Computed values

| crystal | symmetry | system | method | shear modulus [GPa] | Young's modulus (Y) [GPa] |
|---|---|---|---|---|---|
| Na2O2·2H2O | C2/m | - | r2SCAN+rVV10 | 23 | 59 |
| orthorhombic Cr3AlB2 | Pmm2, No. 25 | no spin | DFT (r2SCAN) | 144 | 359 |
| orthorhombic Th2ScH6 | Immm, No. 71 | - | r2SCAN+rVV10 | 39 | 103 |
| orthorhombic Tl4(CO3)Cl2 | Pmm2, No. 25 | - | r2SCAN+rVV10 | 6 | 17 |
| cubic LiAgS | F-43m, No. 216 | - | r2SCAN+rVV10 | 19 | 53 |
| cubic FeBe2H6 | Fm-3m, No. 225 | - | DFT-PBE | 23 | 65 |
| beta-manganese(IV) oxide | P42/mnm, No. 136 | - | r2SCAN+U | 119 | 308 |
| trigonal Lu3Zr3B2S4 | P-3m1, No. 164 | no spin | DFT-PBE | 70 | 175 |
| TaF5 | I4/mmm | - | r2SCAN+rVV10 | 18.3 | 45.3 |
| tetragonal La2MgAg4In | P4/mmm, No. 123 | - | DFT (r2SCAN) | 6 | 17 |
| layered perovskite LiLaTiO4 | - | - | r2SCAN+rVV10 | 59 | 154 |
| hexagonal TbRhBi | P63mc, No. 186 | - | DFT (r2SCAN) | 30 | 81 |